Computed values

Q: What does DFT (PBE) give for NaAgO in P4/mmm?
A: The mass per unit volume is 4.995 g/cm^3, the average nearest-neighbor distance ⟨dNN⟩ is 2.187 Å, the a-axis length is 3.439 Å, the length of lattice vector c is 4.129 Å and the avg. NN distance at the Na site (4 neighbors) is 2.431 Å.